Simulation summary

With r²SCAN+rVV10, we obtain for TlAg2ICl2 (P21/m) a size of the I NMR quadrupolar coupling CQ of 493 MHz and a highest pure quadrupole resonance frequency of iodine of 146 MHz.
Calculations on Pu₃Ba₄O₁₀ (I4/mmm, tetragonal) with r2SCAN yield an average electron effective mass of 4.00 m₀.
Calculations on In₇Te₁₀ (R32, rhombohedral) with r²SCAN+rVV10 yield a band-gap shift per unit pressure of 15.5 meV/GPa, a calculated volume deformation potential of the band gap aV of -0.31 eV, a calculated logarithmic volume derivative of the minimum direct bandgap of -0.35 eV and an inverse volume compressibility of 20.0 GPa.
Calculations on Al₂Pt₂Y (P4/nmm, tetragonal) with r2SCAN yield a minimum Pt–Al interatomic distance of 2.45 Å and a minimum Y–Pt interatomic distance of 3.15 Å.
Calculations on CrMo₅ (Cmmm, orthorhombic) with r2SCAN (remark: metallic, and in good metals electrons carry most of the heat) yield a K/G of 2.00, a longitudinal wave velocity of 6.44 km s⁻¹, a vt of 3.53 km s⁻¹, an average sound velocity of 3.93 km s⁻¹, a Debye temperature θD of 474 K and a κL,min of 1.2 W/(m K).
Calculations on HfBa₄As₄ (P4₂/nmc, tetragonal) with r²SCAN+rVV10 shifted to the HSE06 gap yield a refractive index at 589 nm (E ⊥ c) of 3.47 and a refractive index for 589 nm light polarised parallel to the c-axis of 3.58.
Calculations on AcMnCsBr₆ (P3̄1c, trigonal) with r²SCAN with spin–orbit coupling yield a MAE/V of -0.0043 MJ/m³, a magneto-crystalline anisotropy energy E_MCA of -0.010 meV per magnetic atom and a μ₀M_spin of 0.16 T.
With r2SCAN, we obtain for Pt₅Ni (C2/m, monoclinic) a μ0M of 0.39 T and a DOS spin polarization at EF of -28 %.
Calculations on BaCeAgTe2Se (Cmcm) with r²SCAN+rVV10 yield a number of 4d electrons per silver atom in filled states of 9.8, an occupied Ag 4d band centre relative to the VBM of -4.57 eV, a number of 5p electrons per barium atom in filled states of 6.0, an occupied Ba 5p band centre relative to the VBM of -13.72 eV, a number of 5d electrons per cerium atom in filled states of 1.9 and a number of 4f electrons per cerium atom in filled states of 1.3.
Calculations on GaPtIrSc (Pmmm, orthorhombic) with r2SCAN yield a G-modulus of 71.3 GPa, a Young's modulus of 190 GPa, a Poisson's ratio of 0.33, a mass density of 13.5 g/cm^3, an inverse volume compressibility of 191 GPa and an AU of 0.63.
With r²SCAN+rVV10, we obtain for the 121Sb Mössbauer spectrum of BaSbS₂F (P1̄, triclinic) an average Mössbauer isomer shift (IS) referenced to InSb of -3.80 mm/s.
With r²SCAN+rVV10, we obtain for BaAtF (P4/nmm, tetragonal) an average Ba Bader charge of 1.59 e, an average At Bader charge of -0.72 e and an average F Bader charge of -0.87 e.
With r²SCAN+U, we obtain for U₃YBa₄O₁₂ (C2/m, monoclinic) a minimum U–O interatomic distance of 2.16 Å, a minimum Y–O interatomic distance of 2.27 Å and a minimum Ba–O interatomic distance of 2.67 Å.
Calculations on NaEuS2 (R-3m) with HSE06 yield a calculated minimum direct band gap of 1.51 eV.
Calculations on Zn₂MgCl₆ (Ibam, orthorhombic) with r²SCAN+rVV10 yield an average Mg Bader charge of 1.72 e, an average Zn Bader charge of 1.18 e and an average Cl Bader charge of -0.68 e.
Calculations on Pt₃NaO₄ (Pm3̄n, cubic) with HSE06 yield a calculated band gap Eg of 0.00 eV.